delta-Pd2Al3; LAK (remark: not checked against measurements); spin-summed Fermi surface area 20.6 Å⁻²; average Fermi velocity 10.6 ×10⁵ m/s; g(EF), electronic density of states per atom at the Fermi level 0.213 states/(eV atom)
[TiO(C2H4NO2)(OH)2(H2O)]⁻(aq), distorted octahedral, singlet, ligand bound by 1 amine N and 1 carboxyl O; ligand, in any protonation state: glycinate; B3LYP-D4/C-PCM with no outer waters; O–H bond length for the most positively charged H 0.970 Å; zero-point energy correction 320.0 kJ mol⁻¹; coordination number of Ti 6
gaseous Hf(NMe2)3(OiPr), name: tris(dimethylamido)(isopropoxo)hafnium; ωB97X-D3(BJ); Hf(center)–N(ligand) distance 2.045 Å; Hf–O interatomic distance 1.952 Å; smallest nitrogen–hafnium–nitrogen angle 107 °; largest ∠N–Hf–N 109 °; minimum bond angle θ(N–Hf–O) 110 °; largest angle subtended at Hf by N and O 112 °
low-density a-InGaZnO4 (ρ = 4.75 g/cm³), Zn atom (neighbours O at 1.91, 1.94 and 2.21 Å; H at 1.55 Å; nearest metal Zn at 2.77 Å; 1.55 Å from the defect) at an O vacancy holding one H (charge -1; as H on metal; the missing O was bonded to 2 In and 1 Zn; nearest metals In at 2.1 Å, In at 2.1 Å, Zn at 2.2 Å, Zn at 2.7 Å and Zn at 3.6 Å); LAK ΔSCF on r2SCAN geometries (remark: not checked against measurements; a learned potential made the glass; metals trap two of the electrons, and in HSE06 such forms are almost never as stable as charge +1; without the cell's charged background, about 0.2 eV higher per unit of positive charge); Zn 2p core-level binding energy shift relative to the Zn average in the defect-free film -0.32 eV
ScAuAl (P-62c), r2SCAN structure; HSE06 + Boltzmann transport with a constant mean free path (remark: not checked against measurements); transverse orbital magnetoresistance Δρ/ρ at Bλ = 100 T nm (averaged over three axes) 3.4 %; transverse orbital magnetoresistance Δρ/ρ at Bλ = 1000 T nm (averaged over three axes) 38 %; orbital magnetoresistance with field parallel to current (average of three axes, B times mean free path = 100 T nm) 0.85 %; orbital magnetoresistance with field parallel to current (average of three axes, B times mean free path = 1000 T nm) 6.8 %
a-In-Ga-O (cation ratio In:Ga = 1:2), In atom (bonded to 5 O at 2.09 to 2.21 Å), defect-free, quenched sample 2; HSE06 on r2SCAN geometries (remark: such values missed their lab check, which had only other elements; a learned potential made the glass); QCC C_Q for In-115 131 MHz
CHC adsorbed on Al-terminated γ-TiAl(110); rev-vdW-DF2; sum of net atomic Bader charges over the adsorbate -2.66 e; ΔΦ_ads at an area of 1.37 nm² per adsorbate -0.13 eV; harmonic ν_max of the adsorbate 2967 1/cm
reaction MoCp2* + H* → Mo(Cp)* + CpH* on Mo(321); rev-vdW-DF2 (remark: the saddle is only one stage's, and another may be higher; the barrier may be far too high, as the path may not begin at the reactant's lowest pose; DFT didn't follow the whole path; the saddle is mainly another motion than the bond's breaking); length of the breaking Mo-C bond in the transition state 2.65 Å; length of the forming C-H bond in the transition state 1.10 Å; absolute value of the transition-state imaginary frequency, frozen slab 29 1/cm; net Bader charge of the adsorbate at the transition state -1.86 e; zero-point vibrational energy correction to the forward reaction barrier 0.03 eV